{"compound": "amorphous SiO2 with 4.1 OH/nm²", "system": "reaction O-[C4H12NSi]* + Ru(EtCp)(dmpd) → O-Ru(EtCp)* + [C4H12NSi]dmpd (Ru(EtCp)(dmpd) = (2,4-dimethylpentadienyl)(ethylcyclopentadienyl)ruthenium) at a full inhibitor layer of bis(dimethylamino)dimethylsilane (bound by SiMe2(NMe2)2 + H* → SiC4H12N* + C2H7N; 2.1 per nm²), less one molecule per cell,, A = 1.45 nm² per cell", "method": "HSE06-D3(BJ)//r²SCAN+rVV10", "remark": "not checked against measurements; from a constrained structure, not a true saddle; one patch of a glass that a learned potential made; the reference layer relaxed to a lower form; the slab has a lower form", "transition-state energy (relative to the separated reactants) [eV]": 3.05, "activation barrier (from the adsorbed state) [eV]": 4.01}